Simulation summary

RPBE//rev-vdW-DF2 gives Al(C₂H₅)₃* + TiBr₄* -> Al(C₂H₅)₃Br* + TiBr₃* on γ-TiAl(110) with Al termination (remark: this method puts whole depositions too far uphill; may include the slab's own magnetism) a reaction energy (each species adsorbed separately) of -0.14 eV.
optB88-vdW//r²SCAN+rVV10 gives the reaction [C6H5N]H* + Mo(NtBu)2(NMe2)2 → [C6H5N]Mo(NtBu)2(NMe2)* + HNMe2 (Mo(NtBu)2(NMe2)2 = bis(tert-butylimido)bis(dimethylamido)molybdenum) at a full inhibitor layer of aniline (bound by aniline → C6H6N* + ½ H2; 2.6 per nm²) on pristine Mo(110) (1.54 nm² cell) (remark: not checked against measurements) a reaction energy (from the separated reactants to the adsorbed products) of 0.17 eV and a reaction energy (from the separated reactants to the separated products) of -0.60 eV.
rev-vdW-DF2//r²SCAN+rVV10 gives the reaction O-H* + Hf(NO3)4 → O-Hf(NO3)3* + HNO3 on β-Si₃N₄(0001) slab carrying 6.0 OH and 6.0 NH surface groups per nm² (1.50 nm² cell) (remark: not checked against measurements; the slab has a lower form) a reaction energy (from the separated reactants to the adsorbed products) of -0.45 eV, a reaction energy (from the separated reactants to the separated products) of 0.09 eV, a reaction energy (from the separated reactants to the separated products, with the surface annealed) of -0.04 eV and a desorption energy of the gaseous product of 0.54 eV.
optB88-vdW//rev-vdW-DF2 gives SiH₃OC(CF₃)(CHC(CF₃)(O))* → hfac* + SiH₃* on Cu(111) (hfac: hexafluoroacetylacetonate) (remark: not checked against measurements) a reaction energy (each species adsorbed separately) of 0.21 eV.
optB88-vdW//rev-vdW-DF2 gives the reaction Ru(cymene)(chd)* → Ru(cyclo[C(CH(CH2)(CH3))CHCHC(CH3)CHCH])(chd)* + H* on Ru(10-15) (chd: 1,3-cyclohexadiene, cymene: p-cymene) (remark: this method puts whole depositions too far uphill) a reaction energy (each species adsorbed separately) of 0.16 eV.
HSE06-D3(BJ)//r²SCAN+rVV10 predicts that the reaction O-[C4H12NSi]* + MoO2Cl2 → O-MoOCl2(O[C4H12NSi])* at a full inhibitor layer of bis(dimethylamino)dimethylsilane (bound by SiMe2(NMe2)2 + H* → SiC4H12N* + C2H7N; 2.3 per nm²) on hydroxylated m-ZrO₂(-111), bridging OH coverage 4.5 nm⁻² (1.33 nm² cell) (remark: not checked against measurements; the reference layer relaxed to a lower form) has a reaction energy (from the separated reactants to the adsorbed products) of 0.08 eV.
optB88-vdW//rev-vdW-DF2 predicts that Si₂Cl₆* → 2 SiCl₃* on Si-terminated TaSi₂(10-12) (remark: not checked against measurements) has a reaction energy (each species adsorbed separately) of -1.20 eV.
RPBE//r²SCAN+rVV10 gives the etch step (*Si)2(*SiH)SiCl + HCl(g) → (*Si)2SiCl2 + *SiH2 (HCl breaking the Si-Si dimer bond) on H-terminated Si(100)-(2×1), one H per dimer atom (1.18 nm² cell) (remark: not checked against measurements) a reaction energy (from the separated reactants to the product) of 0.04 eV.
ωB97M-V//r²SCAN+rVV10 gives the reaction C2F3O2* + H* → CF3COOH at a full inhibitor layer of CF3COOH (bound by CF3COOH + OH* → C2O2F3* + H2O; 3.4 per nm²) on amorphous SiO₂ with 4.1 OH/nm² (1.45 nm² cell) (remark: r2SCAN+rVV10 missed its lab check on layers' densities and losses; one patch of a glass that a learned potential made; the slab has a lower form) a reaction energy (to the separated products) of 1.44 eV.
rev-vdW-DF2//r²SCAN+rVV10 predicts that the reaction [C4H4N]* + HfCl4 → Cl* + [C4H4N]HfCl3 at a full inhibitor layer of pyrrole (bound by pyrrole + OH* → C4H4N* + H2O; 3.3 per nm²) on amorphous HfO₂ with 6.7 OH/nm² (1.19 nm² cell) (remark: not checked against measurements; one patch of a glass that a learned potential made; other bonds change too) has a reaction energy (from the separated reactants to the separated products) of -0.03 eV.
r²SCAN+rVV10 predicts that the reaction Al-O + H2 → Al-H + H-O of one molecule with one Al-O bond in amorphous Al2O3 (mean over 3 typical bonds) (remark: this method missed its lab check on reaction energies; a learned potential made the glass; the search is unsure in glasses with a metal; many such bonds gave no path; at some sites the attacked bond doesn't fully break) has a reaction energy (from the free gas and the empty glass, negative if favourable) of 1.79 eV.
optB88-vdW//rev-vdW-DF2 predicts that the surface reaction CH₃F(a) → CH₃(a) + F(a) on the N termination of ε-TaN(10-11) (remark: not checked against measurements) has a reaction energy (each species adsorbed separately) of -3.02 eV.
RPBE//rev-vdW-DF2 gives decomposition of adsorbed CHC to adsorbed CH and adsorbed atomic carbon on Si-terminated Mo₃Si(110) (remark: not checked against measurements) a reaction energy (each species adsorbed separately) of 0.84 eV.
r²SCAN+rVV10 predicts that the reaction CH3* + H* → CH4(g) (recombinative desorption) at two neighbouring top atoms (Al-CH3 and Ga-H) on H-precovered GaN(0001), reaction site excepted (H on three top atoms in four, 1.05 nm² cell) (remark: not checked against measurements) has a reaction energy (to the separated products) of 2.17 eV.
rev-vdW-DF2//r²SCAN+rVV10 gives the reaction Sn (second layer) + Si (top layer) → Sn (top layer) + Si (second layer) (direct exchange between the top two layers; the two bonded atoms swap places directly, with no adatom or vacancy to help) on clean Si(001)-2×1 (2.36 nm² cell) (remark: not checked against measurements; a bare dimer is flat rather than buckled in some state) a reaction energy of -0.45 eV and a reaction energy (to the product, at the best site found) of -0.75 eV.
optB88-vdW//rev-vdW-DF2 predicts that the reaction NiI2* → NiI* + I* on Al/Ni-terminated NiAl(110) (remark: this method puts whole depositions too far uphill) has a reaction energy (each species adsorbed separately) of 0.29 eV.
r²SCAN on r²SCAN+rVV10 geometries predicts that the reaction P-O + NH3 → P-NH2 + H-O of one molecule with one P-O bond in Si₂₈B₆P₄O₇₅ glass (a borophosphosilicate with Si, B and P in the atomic proportions 14:3:2) (at one 1.57 Å bond picked as typical, with the attacked P bonded to 4 O, and the leaving O to 1 P and 1 Si at an angle of 138° to the bond) (remark: the same calculation in r2SCAN+rVV10 missed its lab check on reaction energies; the glass is a bond-switching model) has a reaction energy (from the free gas and the empty glass, negative if favourable) of 0.55 eV.
r²SCAN+rVV10//rev-vdW-DF2 gives *AlH₃Cl + *RuCl₃ → *RuHCl₃ + *AlH₂Cl on Al-terminated RuAl(100) (remark: this method puts whole depositions too far uphill; a bond is so stretched that an adsorbate may be little more than its pieces) a reaction energy (each species adsorbed separately) of -0.44 eV.
HSE06-D3(BJ)//r²SCAN+rVV10 predicts that the reaction Cl* + H* → HCl(g) (recombinative desorption) at the two atoms of one dimer (Ge-Cl and Ge-H) on H/Ge(001)-(2×1), H-covered everywhere but the reaction site (2.56 nm² cell) (remark: not checked against measurements) has a reaction energy (to the separated products) of 2.08 eV.
RPBE//rev-vdW-DF2 predicts that the surface reaction SiHCl₃* → SiCl₃* + H* on the Si-terminated IrSi(011) surface (axes b < a < c) (remark: not checked against measurements) has a reaction energy (each species adsorbed separately) of -1.03 eV.
RPBE//rev-vdW-DF2 predicts that the reaction CH3OH* → CH3O* + H* on Al/Rh-terminated RhAl(110) (remark: not checked against measurements) has a reaction energy (each species adsorbed separately) of -0.43 eV.
r²SCAN+rVV10//rev-vdW-DF2 predicts that the step from cyclo[C(CHCH₂)CHCHCHCH]* and O* (initial state) to cyclo[C(CHCH)CHCHCHCH]* and OH* (final state) on the Ir(111) facet (remark: not checked against measurements) has a reaction energy (each species adsorbed separately) of 0.24 eV.
optB88-vdW//rev-vdW-DF2 predicts that the reaction AlH2F* → AlH2* + F* on Al/Co-terminated CoAl(110) (remark: this method puts whole depositions too far uphill) has a reaction energy (each species adsorbed separately) of 1.25 eV.
r²SCAN+rVV10//rev-vdW-DF2 predicts that the reaction CNH2* → NH2* + C* on Hf/N-terminated HfN(100) (remark: not checked against measurements; the program warned about an electronic state) has a reaction energy (each species adsorbed separately) of -1.12 eV.